First-principles data

At the PBEsol level, intermetallic SrCa₂Au(1 1 0) surface in P4mm, No. 99 (5.3 Å thick film) shows a mean density of states in a window of roughly ±0.2 eV centred on E_F of 1.018 states/eV per atom. According to PBEsol, a (100)-cut slab of intermetallic YPd₂Ga (approximately 7 Å thick, with In on the outermost Ga sites) has a mean density of states in a window of roughly ±0.2 eV centred on E_F of 0.612 states/eV per atom. According to HSE06, intermetallic Ta₂Mn(0 0 1) surface in I4/mmm, No. 139 (19.3 Å thick film) has a mean density of states in a window of roughly ±0.2 eV centred on E_F of 0.424 states/eV per atom. According to TM, the (001) surface of LaAu4 in I4/mmm (9.7 Å film) has a mean density of states in a window of roughly ±0.2 eV centred on E_F of 0.373 states/eV per atom. At the PBEsol level, the (10-10) surface of La2Ir in P-3m1 (14.6 Å film) shows a mean density of states in a window of roughly ±0.2 eV centred on E_F of 1.033 states/eV per atom. At the PBEsol level, the (0 0 1) face of barium scandium oxide (Ba₂ScO₄) in I4/mmm, No. 139 (13.2 Å thick film) shows a mean density of states in a window of roughly ±0.2 eV centred on E_F of 1.190 states/eV per atom. According to r²SCAN, the (001) surface of V2Al3 in P4132 (11.6 Å film) has a mean density of states in a window of roughly ±0.2 eV centred on E_F of 0.692 states/eV per atom. At the HISS+SOC level, the (1 0 0) face of barium iridium germanide (BaIrGe) in P4/nmm, No. 129 (8.4 Å thick film) (remark: doubtful) shows a mean density of states in a window of roughly ±0.2 eV centred on E_F of 0.353 states/eV per atom. At the r²SCAN level, the (11-20) surface of LaZnAsN in R3m (4.0 Å film) shows a mean density of states in a window of roughly ±0.2 eV centred on E_F of 0.960 states/eV per atom. According to PBEsol, YCu4 in I4/mmm has a mean density of states in a window of roughly ±0.2 eV centred on E_F of 0.446 states/eV per atom. According to vdW-DF-cx, the (1 1 0) face of lanthanum ruthenium selenide (La₅RuSe₄) in I4/m, No. 87 (13.4 Å thick film) has a mean density of states in a window of roughly ±0.2 eV centred on E_F of 0.642 states/eV per atom. According to PBEsol, the (1 1 1) face of scandium nickel boride (Sc₂Ni₆B) in Fm3̄m, No. 225 (17.3 Å thick film) has a mean density of states in a window of roughly ±0.2 eV centred on E_F of 0.486 states/eV per atom. According to r2SCAN+SOC, the (10-10) surface of SrIn5 in P6/mmm (9.0 Å film) has a mean density of states in a window of roughly ±0.2 eV centred on E_F of 0.432 states/eV per atom. At the optB88-vdW level, a nanosheet of AsP in P2/m, No. 10 (3-layer stack) shows a mean density of states in a window of roughly ±0.2 eV centred on E_F of 0.175 states/eV per atom. At the r2SCAN+SOC level, a nanosheet of SeTaTe in P3m1, No. 156 (4-layer stack) shows a mean density of states in a window of roughly ±0.2 eV centred on E_F of 0.630 states/eV per atom. At the WC level, intermetallic Ta₂W₂Mo(101̄1) surface in R3̄m, No. 166 (11.3 Å thick film) shows a mean density of states in a window of roughly ±0.2 eV centred on E_F of 0.843 states/eV per atom. According to HSE06+D3(BJ), a nanosheet of titanium vanadium telluride (Ti₃VTe₈) in R3̄m, No. 166 (1 monolayer) has a mean density of states in a window of roughly ±0.2 eV centred on E_F of 0.172 states/eV per atom. At the r²SCAN level, a (100)-cut slab of intermetallic Hf₃Al₂ (approximately 11 Å thick, with Sn on the outermost Al sites) shows a mean density of states in a window of roughly ±0.2 eV centred on E_F of 0.814 states/eV per atom. According to r²SCAN, the (100) surface of Ag2Al in C2/m (14.8 Å film) has a mean density of states in a window of roughly ±0.2 eV centred on E_F of 0.281 states/eV per atom. At the PBEsol level, intermetallic Y₄Au₃Zn in P4/mmm, No. 123 shows a mean density of states in a window of roughly ±0.2 eV centred on E_F of 0.643 states/eV per atom, a G_Hill of 35.74 GPa, an aggregate Young's modulus Y (VRH) of 94.30 GPa, a second-order elastic constant C11 of 126.5 GPa, a second-order elastic constant C12 of 67.47 GPa and a second-order elastic constant C13 of 66.67 GPa. According to LDA, intermetallic Ta₄WMo in P4/mmm, No. 123 has a mean density of states in a window of roughly ±0.2 eV centred on E_F of 0.961 states/eV per atom. At the r²SCAN level, intermetallic RuRh₃(1 0 0) surface in I4/mmm, No. 139 (3.8 Å thick film) shows a mean density of states in a window of roughly ±0.2 eV centred on E_F of 1.665 states/eV per atom. At the mBEEF level, intermetallic Ti₂FePt(1 1 0) surface in P4/mmm, No. 123 (10.1 Å thick film) shows a mean density of states in a window of roughly ±0.2 eV centred on E_F of 0.895 states/eV per atom. According to optPBE-vdW, intermetallic InSn(112̄0) surface in P6̄m2, No. 187 (4.9 Å thick film) (remark: doubtful) has a mean density of states in a window of roughly ±0.2 eV centred on E_F of 0.645 states/eV per atom.